Calculated properties

compound; system; theory; remark; nearest-neighbour distance from the molecule's Ru to surface H [angstrom]; vertical position of the precursor's Ru atom relative to the topmost non-hydrogen atom of the unperturbed layer, positive above [angstrom]; q_Bader of the adsorbed molecule [e]
methylated amorphous SiO2 as a model for SiOCH, with 2.8 Si–CH3 nm⁻² and 1.4 OH nm⁻²; "tricarbonyl(trimethylenemethane)ruthenium adsorbed on a full inhibitor layer of HCOOH (bound by HCOOH + OH* → CHO2* + H2O; 1.4 per nm²), supercell area of 1.45 nm²"; r2SCAN+rVV10; "one patch of a glass that a learned potential made; the slab may have a lower form"; 3.15; 1.0; 0.01